Simulation summary

amorphous 1:1:2 indium-gallium-zinc oxide, Ga atom (bonded to 4 O; 2.86 Å from the defect) at interstitial H (charge -1; as a hydroxyl; nearest metals Zn at 2.4 Å, In at 2.6 Å, In at 2.7 Å, Ga at 2.9 Å and Zn at 2.9 Å) by DFT-r2SCAN (remark: not checked against measurements; a learned potential made the glass; it may ionize in a larger cell; metals trap two of the electrons, and in HSE06 such forms are almost never as stable as charge +1; includes a lasting rearrangement of the glass; without the cell's charged background, about 0.2 eV higher per unit of positive charge; with the core hole its sign may differ) → Ga 1s XPS binding energy shift (initial-state approximation) referenced to the mean of all Ga sites in the defect-free film 0.22 eV, initial-state ΔBE(Ga 1s) vs. the same atom without the defect 0.30 eV
hydroxylated (101) face of α-cristobalite SiO<sub>2</sub> with 4.9 OH nm⁻² present as single silanols, band of the O-H stretch of weakly hydrogen-bonded OH bonded to Hf and Si (one mode per cell) at the reacting site after the step O-HfCl3* + tBuOH → O-HfCl2(OtBu)* + HCl (earlier: HfCl4 binds at O-H and loses Cl as HCl), 1.6 nm² surface cell by rev-vdW-DF2 (remark: such values missed their lab check in r2SCAN+rVV10; the product may have lower forms) → band position (harmonic approximation) 3485 cm^-1
reaction AlH2(dmap)* → AlH2* + dmap* on Al/Cu-terminated θ-CuAl2(101), dmap: 1-dimethylamino-2-propoxide by RPBE//rev-vdW-DF2 (remark: a bond is so stretched that an adsorbate may be little more than its pieces; the barrier may be far too high, as the path may not begin at the reactant's lowest pose; DFT didn't follow the whole path) → activation energy (E<sub>a</sub>) relative to the adsorbed reactant state 0.99 eV
bare (100) surface of TiN, ordered monolayer of C6H6O (R-OH → RO* + ½ H2, R = phenyl) by BEEF-vdW on rev-vdW-DF2 geometries (remark: not checked against measurements; a small difference, which magnifies errors) → grafting energy per additional molecule between grafting densities of 3.74 and 4.48 nm⁻² (negative = favourable) -1.4 eV
bare In0.5Ga0.5As(110), etch step CHF3(g) → CHF2 (on 1 As) + F (on 1 Ga) (CHF3 breaking its C-F bond), 1.46 nm² cell by HSE06-D3(BJ)//r²SCAN+rVV10 (remark: not checked against measurements; the alloy is an ordered stand-in) → energy change on adsorption of the intact reactant (negative if bound) -0.28 eV, E<sub>rxn</sub> (product minus isolated reactants) -0.59 eV
monoclinic HfO2 (P21/c), N on O's site next to a vacancy of O, on the O site with 3 Hf neighbours at a mean 2.08 Å and the O site with 3 Hf neighbours at a mean 2.08 Å, net spin 1 μB at charge +2 and 0 μB at charge +1, in a metastable form at charge +1 by DD-r²SCAN (remark: one charge is never the lowest (negative U); such values missed their lab check) → free-to-bound emission linewidth at 0 K (electron capture in charge state +2) 0.53 eV
film of Hf<sub>0.5</sub>Zr<sub>0.5</sub>O<sub>2</sub> on SiO<sub>2</sub>-covered Si(001), O atom (bonded to 3 Si at 1.77 to 1.82 Å; 4.4 Å from the defect's centre; at the Si/SiO2 interface at the channel's lower face) at an O vacancy (charge +2; 2.3 Å into the amorphous SiO2 from the SiO2/Hf0.5Zr0.5O2 interface nearest the channel's lower face) in a stack by r²SCAN ΔSCF on HSE06 geometries (remark: atoms' shifts narrowly missed their lab check; one small model of the interface; includes a wider rearrangement of the stack; atoms move off their sites) → change in the same atom's O 1s binding energy on introducing the defect 2.07 eV
2H-tungsten diselenide, Ti-for-W substitution (TiW), total magnetization (μB): 0 for q = 0, 1 for q = -1 by DFT-HSE06 (remark: the spin is unsure; such values missed their lab check) → energy released on relaxing charge state 0 from the equilibrium geometry of charge state -1 to its own 0.02 eV, Huang–Rhys factor for lattice relaxation after the charge-state change -1 → 0, evaluated in charge state 0 1.5, ħΩ (charge 0, 0/-1 configuration coordinate) 14 meV, energy released on relaxing charge state -1 from the equilibrium geometry of charge state 0 to its own 0.02 eV, Huang–Rhys factor for lattice relaxation after the charge-state change 0 → -1, evaluated in charge state -1 1.1, ħΩ (charge -1, 0/-1 configuration coordinate) 13 meV
ordered Ga<sub>0.5</sub>Al<sub>0.5</sub>Sb (P-4m2, no. 115), Ni-for-Ga substitution (NiGa), ordered alloy, under the most favorable growth conditions for the defect, Δμ_Ni = -0.86 eV and Δμ_Ga = -0.41 eV relative to the elemental phases by r²SCAN+rVV10 with HSE06 band edges (remark: not checked against measurements) → defect formation energy ΔH<sub>D</sub>,q (q = 0, E<sub>F</sub> = E<sub>V</sub>) 2.09 eV, defect formation energy ΔH<sub>D</sub>,q (q = -1, E<sub>F</sub> = E<sub>V</sub>) 2.50 eV, defect formation energy ΔH<sub>D</sub>,q (q = -2, E<sub>F</sub> = E<sub>V</sub>) 3.51 eV, ΔH<sub>f</sub> (E<sub>F</sub> = E<sub>VBM</sub> + E<sub>g</sub>/2) 1.95 eV
β-phase Si<sub>3</sub>N<sub>4</sub>(0001) at coverages of 6.0 NH<sub>2</sub> nm⁻² and 6.0 NH nm⁻², reaction N-ZrCl(NH2)2* + NH3 → N-Zr(NH2)3* + HCl (co-reactant's ligand exchange; following N-H* + ZrCl4 → N-ZrCl3* + HCl and then N-ZrCl3* + NH3 → N-ZrCl2(NH2)* + HCl and then N-ZrCl2(NH2)* + NH3 → N-ZrCl(NH2)2* + HCl; the grafted Zr is bonded to one N and three NH2 of the surface), cell area 1.50 nm² by transition-state theory on RPBE//r²SCAN+rVV10 (remark: r2SCAN+rVV10 missed its lab check on barriers; the products lie above the transition state) → log10 of the reaction rate per free site (s⁻¹) from the gas phase at 1 Torr and 100 °C -9.1, log10 of the reaction rate per free site (s⁻¹) from the gas phase at 1 Torr and 200 °C -6.6, log10 of the reaction rate per free site (s⁻¹) from the gas phase at 1 Torr and 300 °C -5.0, log10 of the reaction rate per free site (s⁻¹) from the gas phase at 1 Torr and 400 °C -3.8, common logarithm of the rate coefficient in s⁻¹ for reaction from the adsorbed state at T = 100 °C -1.4
alpha-alumina, C–Mg defect pair (CAl–MgAl), charge +1, spin 1/2, about C1 symmetry, nucleus: Al with 6 O at 1.86 to 1.96 Å, 1.91 Å from the atom with the most spin by DD-PBE0 on HSE06 geometries → aluminum-27 nuclear quadrupole coupling eQV_zz/h 1.87 MHz, local spin population from Voronoi analysis -0.006 electrons
the reaction CH2NH2* → CH2NH* + H* on Al/Cu-terminated η2-CuAl(001) (axes b < c < a) by rev-vdW-DF2 → nitrogen-hydrogen distance in the activated complex (bond being broken) 1.71 Å, ν‡ (magnitude of the imaginary frequency, fixed slab) 846 cm^-1, net adsorbate charge at the transition state from Bader analysis -1.59 e, ΔZPE‡ (forward) -0.25 eV
clean NiSi(010) surface (indexed in Pnma with b as the shortest axis), surface Si atom (bonded to 4 Ni and Si, and to Ti of the adsorbate; 0.2 Å above the adsorbate-free surface's top heavy atom) beside intact adsorbed Ti(OiPr)4, 0.44 nm⁻² coverage by r²SCAN+rVV10 (remark: the thin slab distorts; the surface is metastable, as it has a lower form; partly dissociated, with a bond stretched by over 18%) → shortest Si–Ni bond 2.27 Å, longest Si–Ni bond 2.45 Å, Si-Si bond distance 2.48 Å, Si–Ti(ads) bond length 2.63 Å
hexagonal lanthanum oxide (P-3m1, no. 164), N–Si defect pair (NO–SiLa), charge +2, on the O site with 4 La at 2.37 to 2.45 Å, atom: O with 1 N at 1.54 Å and 5 La at 2.62 to 2.94 Å, 1.5 Å from the defect by r²SCAN ΔSCF (remark: such values missed their lab check) → O 1s binding energy shift with respect to the corresponding site in the pristine bulk 2.36 eV, O 1s XPS chemical shift vs. the mean of all oxygen sites in the defect-free crystal 2.10 eV, initial-state contribution to the O 1s core-level shift relative to the same site in the perfect crystal 2.06 eV, final-state relaxation contribution to the O 1s BE shift from the perfect-lattice value at the same site 0.30 eV
pristine tungsten (110) substrate, Al atom (in CH3Al; bonded to C, and to 4 W of the surface) of the adsorbed product of the step AlMe2* → AlMe* + Me* (earlier: AlMe3 monomer dissociates at its bond to Me), 0.88 nm⁻² coverage by r²SCAN+rVV10 (remark: the product may have lower forms) → internuclear distance of the aluminum-carbon bond 1.96 Å, length of the shortest bond from aluminum to surface tungsten 2.62 Å, distance from Al to the farthest surface W atom bonded to it 3.01 Å, height z (z = 0 at the top heavy atom of the adsorbate-free surface) 2.1 Å
outward hopping of F at the Sc termination of ScSi(010), axes c < a < b, the most weakly bound atom of an adsorbed layer of 10.3 F atoms/nm² (6 per cell), with the others left on the surface, from its most stable site up to 2.15 Å deep to that on the surface by RPBE on rescaled rev-vdW-DF2 geometries (remark: not checked against measurements; metastable, as a structure with another adatom moved lies lower; the saddle leads to a state with another adatom moved; not the effective barrier, as the route passes a lower minimum that would trap the atom) → energy of the saddle point relative to the starting site, without zero-point energy -0.02 eV
a Ga dangling bond (backed by three N) with added H near the interface of Al2SiO5 on GaN(0001), 0.8 Å into the GaN from interface 1, the Ga face, (0001), of GaN against Al2SiO5 by DFT-HSE06 (remark: one site in one model; a lower structure may be missing; not checked against measurements) → energy gain on capture of a neutral H atom from vacuum (Fermi level at the centre of the GaN gap, positive if exothermic) 1.80 eV, E<sub>bind</sub>(H) (isolated-atom reference, exothermic positive, E<sub>F</sub> = E<sub>CBM</sub> of GaN) 3.11 eV
cristobalite-like germanium diselenide (I-42d, no. 122), Pd-for-Ge substitution (PdGe) by DD-RSH-CAM → ZPL (h⁺ capture at q = -2) 1.74 eV, reorganization energy for hole capture by the q = -2 defect 0.37 eV, mean energy of the phonons coupled to hole capture by a centre of charge -2 18 meV, lower bound on the Huang–Rhys factor S for hole capture in charge state -2 20.5, classical barrier for nonradiative hole capture in charge state -2 1.29 eV, vertical emission energy for radiative hole capture by the -2 state 1.38 eV
Ga-Zn-O in the amorphous phase (Ga:Zn at. ratio 2:1), O atom (neighbours Ga at 1.85 Å (which has 2 O), Zn at 1.96 Å (4 O), Zn at 2.02 Å (4 O); 3.02 Å from the defect) at an O vacancy holding one H (charge 0; as H on metal; the missing O was bonded to 2 Ga and 1 Zn; nearest metals Zn at 1.7 Å, Ga at 2.1 Å, Ga at 2.5 Å, Ga at 3.0 Å and Ga at 3.2 Å) by DFT-r2SCAN (remark: a learned potential made the glass; it may ionize in a larger cell; this form is never the stable one in HSE06) → s-orbital spin population in the atom's PAW sphere 0.009 electrons, α minus β p-electron population in the atom's PAW sphere 0.075 electrons
fluorinated (-111) facet of m-ZrO<sub>2</sub> carrying 18.0 F per nm², recoil ejection of ZrF from the surface, single trajectory, 15.45 eV kick to the whole ZrF group along the outward normal (3 Zr-O and 4 Zr-F surface bonds, Zr 1.80 Å below the topmost atom), 1.33 nm² cell at 0 K, fragment taken as the kicked atoms with the ligands they carried, less any lost on the way by r²SCAN molecular dynamics → peak force opposing the fragment's departure 5.56 eV/Å, rise of the departing fragment at the greatest force 1.91 Å
amorphous In-Ga-Zn oxide (In:Ga:Zn = 4:1:1), O atom (bonded to 3 In and 1 Zn; 3.57 Å from the defect) at interstitial H (charge +1; as a hydroxyl; nearest metals In at 2.5 Å, In at 2.5 Å, In at 2.8 Å, In at 3.0 Å and In at 3.3 Å) by LAK on r²SCAN geometries (remark: such values missed their lab check; a learned potential made the glass) → electric quadrupole coupling constant C_Q of the O-17 nucleus -2.23 MHz
Si<sub>2</sub>Cl<sub>6</sub>/AlN(10-10) adsorption system with a bare substrate, non-dissociative adsorption, θ = 1.08 nm⁻² by HSE06-D3//r²SCAN+rVV10 (remark: not checked against measurements; at best metastable, as a reacted form is lower in r2SCAN+rVV10) → E<sub>slab</sub>+ads − E<sub>slab</sub> − E<sub>ads</sub>,free -1.49 eV
lone Pt adatom on stepped Au(111) at the B step (triangular microfacet) by transition-state theory on RPBE with r²SCAN+rVV10's prefactor (remark: the same calculation in r2SCAN+rVV10 missed its lab check on barriers; the adatom is metastable, as it's lower once it enters or rearranges the surface) → hopping rate per path along the step edge, at its foot, at 25 °C 5200 s⁻¹, hopping rate per path along the step edge, at its foot, at 100 °C 270000 s⁻¹, hopping rate per path along the step edge, at its foot, at 250 °C 2.5e+07 s⁻¹, hopping rate per path along the step edge, at its foot, at 400 °C 3.1e+08 s⁻¹
P on the Co site at the coincidence interface between B20 CoSi(001) and N-terminated TiN(111), solute on an Co site 0.7 Å from the interface, one per 1.15 nm², 6:15 cell match, 0° rotation, TiN strain 1.5% and -2.4% by DFT-r2SCAN (remark: not checked against measurements; an idealized interface, with no sites tried inside the TiN; r2SCAN probably overstates its magnetism; may not be fully relaxed; the host has moments that may be an artifact; the interface was relaxed in a higher electronic state) → segregation energy relative to a substitutional site in bulk CoSi (negative = favorable segregation) -3.59 eV